Calculated properties

SevenNet-0 (machine-learned potential) predicts that the (100) surface of FeB-type HfSi (space group Pnma) (13.6 Å film) has a surface energy of 2.30 J m-2.

GGA-PBEsol gives the (11-20) facet of KYF₄ (space group R-3m, rhombohedral) (8.1 Å film) a valence band maximum below the vacuum level of 7.65 eV.